With PET-OMat-S (machine-learned potential), we obtain for Co3Pd [P-6m2] a G_Hill of 81.92 GPa, a modulus of elasticity (Hill average) of 213.2 GPa, a C11 of 302.5 GPa, a C12 of 135.8 GPa, a C13 of 103.7 GPa and a C33 of 318.7 GPa.
With DFT (PBEsol), we obtain for cubic Sn4Cu3SrO12 [Im-3] a G_Hill of 87.42 GPa, a modulus of elasticity (Hill average) of 226.6 GPa, a C11 of 326.1 GPa, a C12 of 115.1 GPa, a C44 of 77.08 GPa and a highest spin moment of any atom of 0.582 μB.
Calculations on orthorhombic Ni5Co7 [Pmm2] with MACE-MPA-0 (machine-learned potential) yield a G_Hill of 108.7 GPa, a modulus of elasticity (Hill average) of 278.6 GPa, a Poisson's ratio (Hill) of 0.281, a polycrystalline longitudinal sound velocity of 6.327 km/s, an isotropic aggregate VS of 3.490 km/s and a Debye characteristic temperature from elastic data of 521.6 K.
With PET-OMat-S (machine-learned potential), we obtain for orthorhombic Ni3Pt3Ti2 [Pmmm] a G_Hill of 101.7 GPa, a modulus of elasticity (Hill average) of 262.8 GPa, a Poisson's ratio (Hill) of 0.292, a polycrystalline longitudinal sound velocity of 5.144 km/s, an isotropic aggregate VS of 2.786 km/s and a Debye characteristic temperature from elastic data of 388.0 K.
Calculations on YPd4Cu2Si [R-3m] with PET-OMAD-S (machine-learned potential) yield a G_Hill of 27.76 GPa, a modulus of elasticity (Hill average) of 78.02 GPa, a C11 of 211.0 GPa, a C12 of 134.0 GPa, a C13 of 106.6 GPa and a C33 of 151.2 GPa.
Calculations on Pt4PdNi7 [P-1] with PET-OMat-S (machine-learned potential) yield a G_Hill of 74.36 GPa, a modulus of elasticity (Hill average) of 199.0 GPa, a Poisson's ratio (Hill) of 0.338, a polycrystalline longitudinal sound velocity of 4.677 km/s, an isotropic aggregate VS of 2.315 km/s and a Debye characteristic temperature from elastic data of 329.5 K.
Calculations on orthorhombic InMg5 [Amm2] with PET-OMAD-S (machine-learned potential) yield a G_Hill of 17.31 GPa, a modulus of elasticity (Hill average) of 45.07 GPa, a Poisson's ratio (Hill) of 0.301, a polycrystalline longitudinal sound velocity of 4.561 km/s, an isotropic aggregate VS of 2.432 km/s and a Debye characteristic temperature from elastic data of 287.2 K.
With rigid-ion Morse (force field), we obtain for rhombohedral FeAlO3 [R-3c] a G_Hill of 100.9 GPa, a modulus of elasticity (Hill average) of 259.9 GPa, a C11 of 402.9 GPa, a C12 of 205.3 GPa, a C13 of 103.1 GPa and a C33 of 276.5 GPa.
Calculations on hexagonal Bi2Tl2Ca [P6_3/mmc] with MACE-MPA-0 (machine-learned potential) yield a G_Hill of 6.11 GPa, a modulus of elasticity (Hill average) of 16.67 GPa, a C11 of 29.67 GPa, a C12 of 13.13 GPa, a C13 of 16.58 GPa and a C33 of 32.26 GPa.
Calculations on rhombohedral Al2Mg3S6 [R3] (in the Mg3Al2Se6 lattice) with PET-OMAD-S (machine-learned potential) yield a G_Hill of 16.19 GPa, a modulus of elasticity (Hill average) of 39.77 GPa, a C11 of 50.87 GPa, a C12 of 13.71 GPa, a C13 of 8.41 GPa and a C33 of 56.61 GPa.
With PET-OMat-S (machine-learned potential), we obtain for trigonal Sn2In3Co4Sb [P3m1] a G_Hill of 26.46 GPa, a modulus of elasticity (Hill average) of 71.85 GPa, a C11 of 106.9 GPa, a C12 of 63.80 GPa, a C13 of 80.16 GPa and a C33 of 95.27 GPa.
With MACE-MPA-0 (machine-learned potential), we obtain for tetragonal Cd2Zn4Ru [I4/mmm] a G_Hill of 45.64 GPa, a modulus of elasticity (Hill average) of 117.4 GPa, a C11 of 171.1 GPa, a C12 of 35.83 GPa, a C13 of 69.78 GPa and a C33 of 130.7 GPa.